Simulation summary

bare Cu(111), reaction Si(OH)(OtBu)3 → Si(OtBu)3* + OH* (Si(OH)(OtBu)3 = tris(tert-butoxy)(hydroxy)silane), 1.48 nm² cell | r²SCAN+rVV10 | Bader charge of the reacting Cu atom at the transition state: -0.11 e | Bader charge of the reacting Si atom at the transition state: 2.82 e | Bader charge of the reacting O atom at the transition state: -1.33 e